Computed values

Crystal  Case  Theory  Remark  Estimated kinetic energy remaining in the outward motion of N once free of the surface, given a recoil of 13.26 eV [eV]  Estimated kinetic energy remaining in the outward motion of N once free of the surface, given a recoil of 14.07 eV [eV]
bare β-Si3N4(10-10)  recoil ejection of N from the surface, N knocked outward at 0° to the surface normal, starting 0.02 Å below the highest atom, 3 N-Si bonds to the substrate, 1.32 nm² supercell at 0 K  r²SCAN molecular dynamics  not checked against measurements  1.16  2.40